Calculated properties

* ordered Cd0.5Zn0.5S (P3m1), biaxial ε∥ = -0.5%, (0001) plane: DFT-PBEsol lattice strain Δd/d0 of the (0001) planes 0.374 %
* PbSi2C2Sn (P3m1), biaxial ε∥ = -0.75%, (0001) plane: rev-vdW-DF2 lattice strain Δd/d0 of the (0001) planes 0.105 %
* ordered NaTa0.5Nb0.5O3 (R3), biaxial ε∥ = +1.5%, (0001) plane: DFT-PBE lattice strain Δd/d0 of the (0001) planes -0.797 %
* ordered Ta0.75Nb0.25S1.75Se0.25 (P3m1), biaxial ε∥ = -1.5%, (0001) plane: PBE+D3(BJ) lattice strain Δd/d0 of the (0001) planes 0.763 %
* CuNbO3 (R-3c), +1% biaxial strain in the (0001) plane: DFT-PBE (remark: doubtful) lattice strain Δd/d0 of the (0001) planes -1.160 %
* VMoSSe3 (P3m1), biaxial ε∥ = -2%, (0001) plane: PBE+D3(BJ) lattice strain Δd/d0 of the (0001) planes 1.067 %
* ordered Sn0.625Si0.375 (P3m1), biaxial ε∥ = -0.75%, (0001) plane: DFT-PBEsol lattice strain Δd/d0 of the (0001) planes 0.440 %
* ordered Ta0.5Nb0.5C (R-3m), biaxial ε∥ = +1.5%, (0001) plane: DFT (LDA) lattice strain Δd/d0 of the (0001) planes -1.112 %